DFT results

triclinic Ge8Se7S (P-1), gallium dopant on a germanium site (Ga_Ge), site 2i at 0.35 0.46 0.12 by r2SCAN+rVV10 with HSE06 band edges => zero-phonon line for electron capture in charge state 0 0.99 eV, Franck–Condon relaxation energy on electron trapping by the 0 charge state 0.25 eV, ⟨ħω⟩ (e⁻ capture, initial q = 0) 21 meV, lower bound on the Huang–Rhys factor S for electron capture in charge state 0 11.8, classical barrier for nonradiative electron capture in the 0 charge state 0.55 eV, PL peak position for radiative electron capture by the 0 charge state 0.74 eV
tetragonal Mg4TeSe2S (P-4m2), neutral vacancy on the tellurium sublattice (V_Te), Te-rich by r2SCAN+rVV10 => defect formation energy without geometry optimisation 4.34 eV, change in net magnetisation 0.0 μ_B
rhombohedral ZnGaAsS (R3m), vacancy on the zinc sublattice (V_Zn), in the growth that favours it most by r2SCAN with HSE06 band edges (remark: further charges may be stable) => formation energy E_f of the defect with charge -1 for a Fermi level at the top of the valence band 1.79 eV, formation energy E_f of the defect with charge -2 for a Fermi level at the top of the valence band 2.47 eV
wurtzite ZnO, nitrogen at an interstitial site (N_i) by hybrid DFT (HSE06) (remark: further charges may be stable) => (+3/+1) thermodynamic transition level above the valence band edge 0.25 eV, (+3/+1) thermodynamic transition level below the conduction band edge 2.27 eV, (+1/0) thermodynamic transition level above the valence band edge 1.93 eV, (+1/0) thermodynamic transition level below the conduction band edge 0.60 eV